DFT results

ordered Hf0.5Zr0.5O2 (Pc, no. 7), W–Sc defect pair (W_Hf–Sc_Hf), ordered alloy | PBE0 | transition level above valence band (+2/+1): 0.84 eV | transition level above valence band (+1/0): 3.63 eV | transition level above valence band (0/-1): 4.03 eV | transition level above valence band (-1/-2): 5.23 eV
ordered CuIn0.5Al0.5Se2 (101) (I-4, no. 82), top layer Cu, then Se and Cu and, on the other side, top layer Se, then Al | r²SCAN | mean surface energy: 0.46 J/m² | mean tensile surface stress averaged over directions: 0.1 N/m
trigonal trimagnesium dibismuthide, Co-for-Mg substitution (Co_Mg), 2d position, fractional coordinates 1/3, 2/3, 0.37 | r²SCAN+rVV10 with HSE06 band edges | unpaired electrons (charge 0): 3 | unpaired electrons (charge -1): 2
Na2BeB2O5 (C2/c), B on Be's site | r²SCAN with HSE06 band edges | emission width at 300 K (hole capture at charge 0): 1.18 eV
C (Fd-3m), O on C's site next to a vacancy of C | r²SCAN | binding energy (positive if they attract) (O_C(+1) + v_C(+1) → O_C–v_C(+2)): 4.25 eV | binding energy (positive if they attract) (O_C(+1) + v_C(0) → O_C–v_C(+1)): 4.68 eV | binding energy (positive if they attract) (O_C(0) + v_C(0) → O_C–v_C(0)): 4.92 eV | binding energy (positive if they attract) (O_C(0) + v_C(-1) → O_C–v_C(-1)): 4.37 eV | binding energy (positive if they attract) (O_C(-1) + v_C(-1) → O_C–v_C(-2)): 3.58 eV
Ga2In6PtO8 (111) (Fm-3m, no. 225), top layer 3 O, then In3Ga | r²SCAN | outer atoms move out from slab middle (O): -0.06 Å
ordered Mg0.2Cd0.8S (R3m, no. 160), In-for-Cd substitution (In_Cd), 3a site at (0, 0, 0.8) | r²SCAN+rVV10 with HSE06 band edges | transition level above valence band (+1/0): 2.35 eV | transition level below conduction band (+1/0): 0.04 eV
DyOF (R-3m), O vacancy, in the growth that favours it most | r²SCAN with HSE06 band edges (remark: further charges may be stable) | formation energy with Fermi level in mid gap: -1.55 eV